r2SCAN, with a whole hole run on (NO)(PF6) (P1), element: O, hole: whole finished: energy of the first inflection in the oxygen K-edge XANES in the full core-hole (FCH) approximation = 535.1 eV, O K-edge first-peak energy with a full core hole = 535.4 eV, σ_abs at the first O K-edge XAS peak (FCH) = 7.646 Mb, energy of the strongest O K-edge peak (full core hole) = 535.4 eV